First-principles data

compound  symmetry  system  theory  result
NbMo4  I4/m  Ta substituting for Nb, 1 in 5  MS0  DOS near EF (about ±0.4 eV) 0.507 states/eV per atom
calcium vanadium antimonide CaV₃Sb₄  Fmmm, orthorhombic  point defect W(V) (site 1 of 2), 1-in-12 replacement  r²SCAN+SOC  DOS near EF (about ±0.4 eV) 0.758 states/eV per atom
Ti-Ir-Rh compound Ti₂Ir₃Rh₃  P6̄m2, hexagonal  neutral point defect Ir(Rh), supercell size: 24 atoms  PBEsol  DOS near EF (about ±0.4 eV) 0.832 states/eV per atom
Mn₃LiS₄F₂  P3̄m1, trigonal  point defect P(S) (3-fold site), 1-in-12 replacement  r²SCAN+rVV10  DOS near EF (about ±0.4 eV) 0.319 states/eV per atom; spin polarisation in the vicinity of the Fermi level 84.40 %; net magnetic moment of the simulation cell (spin only) 35.11 μ_B; largest atomic spin magnetic moment 4.305 μ_B
Al₄Ga₂N₅P  P3m1, trigonal  -  HSE06  DOS near EF (about ±0.4 eV) 0.030 states/eV per atom
TiRhPtCu  P-1  -  HSE06  DOS near EF (about ±0.4 eV) 0.194 states/eV per atom
calcium iridium silicide Ca₂IrSi  R3m, rhombohedral  -  BEEF-vdW  DOS near EF (about ±0.4 eV) 0.759 states/eV per atom
Mg-Ag-Al compound Mg₅Ag₆Al  C2/m, monoclinic  -  r²SCAN  DOS near EF (about ±0.4 eV) 0.255 states/eV per atom